Computed values

Compound & Symmetry & Method & Heat of formation [eV/atom] \\
\hline
Fe2Co4Pd & R3m & MACE-MPA-0 (machine-learned potential) & 0.10 \\